Crystal & Space group & System & Functional & Remark & Result \\
\hline
tetragonal ZnSnBi$_{2}$ & I$\bar{4}$2d & [001] axis strained uniaxially by +0.75% & PBEsol & without LO-TO splitting & highest zone-center phonon 171 cm-1 \\
trigonal Li$_{2}$SrCaAs$_{2}$ & P$\bar{3}$m1 & - & PET-MAD-S 1.6 (machine-learned potential) & - & bulk modulus 44 GPa \\
Ti2NbAu & P4/mmm & - & PBEsol & - & density of states within about 0.2 eV of the Fermi level 1.083 states/eV per atom; mean Fermi velocity 3.198 10⁵ m/s; shear modulus (Hill average) 49.43 GPa; Young's modulus (Hill average) 134.0 GPa; elastic constant C11 194.0 GPa; elastic constant C12 151.7 GPa \\
tetragonal LaCu$_{2}$GeSi & I4mm & - & r2SCAN & - & volume 17.5 Å³/atom \\
In2S2Te & I41md & - & HSE06 & - & calculated smallest direct gap 2.522 eV \\
rhombohedral Ga$_{6}$ScAlO$_{12}$ & R$\bar{3}$ & - & MACE-MPA-0 (machine-learned potential) & - & volume 10.4 Å³/atom \\
orthorhombic RuPtRhAl$_{3}$ & Amm2 & - & r2SCAN & - & volume 14.1 Å³/atom \\
Zr6Cr3IrPt2 & Cmmm & - & BLYP & - & magnetic moment 0.15 μB/atom \\